WCo2Rh (Cmcm, No. 63) / r2SCAN meta-GGA / avg. Bader vol. (W) 13.4 Å^3 / avg. Bader vol. (Co) 10.7 Å^3 / avg. Bader vol. (Rh) 15.1 Å^3
Ra2NbMoO6 (Fm-3m, No. 225) / r2SCAN+U / avg. Bader vol. (Ra) 23.7 Å^3 / avg. Bader vol. (Nb) 9.0 Å^3 / avg. Bader vol. (Mo) 12.1 Å^3 / avg. Bader vol. (O) 12.6 Å^3
MgZnSnO4 (Imma, No. 74) / r2SCAN meta-GGA / avg. Bader vol. (Mg) 4.5 Å^3 / avg. Bader vol. (Zn) 11.2 Å^3 / avg. Bader vol. (Sn) 9.8 Å^3 / avg. Bader vol. (O) 13.7 Å^3
ordered ScSb0.2As0.8 (I4/m, No. 87) / r2SCAN meta-GGA / avg. Bader vol. (Sc) 11.3 Å^3 / avg. Bader vol. (Sb) 34.9 Å^3 / avg. Bader vol. (As) 30.9 Å^3
LiAg2Bi3Se6 (C2/m, No. 12) / r2SCAN+rVV10 / avg. Bader vol. (Li) 4.1 Å^3 / avg. Bader vol. (Ag) 19.5 Å^3 / avg. Bader vol. (Bi) 23.4 Å^3 / avg. Bader vol. (Se) 29.6 Å^3
Lu5Si3B (P63/mcm) / r2SCAN meta-GGA / avg. Bader vol. (Lu) 15.3 Å^3 / avg. Bader vol. (Si) 29.3 Å^3 / avg. Bader vol. (B) 17.4 Å^3
C30H28S2 (P-1, No. 2) / r2SCAN+rVV10 / avg. Bader vol. (C) 10.6 Å^3 / avg. Bader vol. (H) 6.6 Å^3 / avg. Bader vol. (S) 27.1 Å^3
FeSb3 (Im-3, No. 204) / r2SCAN meta-GGA / avg. Bader vol. (Fe) 13.7 Å^3 / avg. Bader vol. (Sb) 27.7 Å^3
Na3Ce2MnSe6 (C2/m, No. 12) / r2SCAN+rVV10 / avg. Bader vol. (Na) 9.6 Å^3 / avg. Bader vol. (Ce) 19.9 Å^3 / avg. Bader vol. (Mn) 13.3 Å^3 / avg. Bader vol. (Se) 36.8 Å^3
AgNiF4 (Cmmm) / r2SCAN+U / avg. Bader vol. (Ag) 14.8 Å^3 / avg. Bader vol. (Ni) 8.9 Å^3 / avg. Bader vol. (F) 13.3 Å^3
CaEuRh2In4 (Amm2) / r2SCAN meta-GGA / avg. Bader vol. (Ca) 14.4 Å^3 / avg. Bader vol. (Eu) 20.3 Å^3 / avg. Bader vol. (Rh) 24.0 Å^3 / avg. Bader vol. (In) 24.4 Å^3
Sr3RuO6 (P1, No. 1) / r2SCAN meta-GGA / avg. Bader vol. (Sr) 16.1 Å^3 / avg. Bader vol. (Ru) 9.3 Å^3 / avg. Bader vol. (O) 13.7 Å^3